Simulation summary

According to DFT-HSE06, a neutral Ca-on-Mo antisite in CaMo2Ge2C in P4/mmm (24-atom cell) has a density of states N(E) averaged over approximately E_F ± 0.4 eV of 0.303 states/eV per atom.
According to DFT-r2SCAN, orthorhombic Rb2TiF5 in Immm has a length of lattice vector a of 4.110 Å, a cell parameter along the b axis of 6.219 Å, a unit-cell edge length c of 11.71 Å, a crystal density of 3.482 g/cm³, a mean nearest-neighbour distance of 2.170 Å and a smallest interatomic separation of 1.955 Å.
At the MS-B86bl level, Ta substituting for Sn in Sn2TiO4 in P42/mbc (1 in 8) (remark: doubtful: it includes the strain energy of another functional's geometry) shows a substitution energy of 0.89 eV.
According to DFT-r2SCAN, a neutral missing Pt atom (Va_{Pt}) (next to 8 Pt and 4 Zr) in tetragonal ZrVPt6 in P4/mmm (32-atom simulation cell) (remark: doubtful) has a M_tot per cell of 6.431 Bohr magnetons.
According to WC, monoclinic Mg2Cd3STe4 in Cm has a conduction-band effective mass of 0.11 m0.
According to r2SCAN+rVV10, Ge substituting for As (site 2 of 2) in Nb4AsP3 in Pm (1 in 4) has a substitution energy of 1.18 eV.
According to DFT-HSE06, monoclinic W3GaAl3Ge2(001) in C2 (film 13.3 angstroms in thickness) has a density of states N(E) averaged over approximately E_F ± 0.2 eV of 0.297 states/eV per atom.
According to DFT-PBEsol, monoclinic NiWO4(010) in P21/c (film 7.0 angstroms in thickness) has a conduction band minimum below the vacuum level of 6.38 eV.